Computed values

| formula | symmetry | method | average nearest-neighbor distance at the 4-coordinate Zn site [angstrom] |
|---|---|---|---|
| SnZnO₂ | No. 6 | PBE+D3(BJ) | 2.066 |
| ordered ZnS₀.₂₅Se₀.₇₅ | No. 8 | LDA | 2.379 |
| Zn4Te3S | Cm | r²SCAN | 2.576 |
| Zn₃MgS₂Se₂ | No. 8 | PBEsol | 2.391 |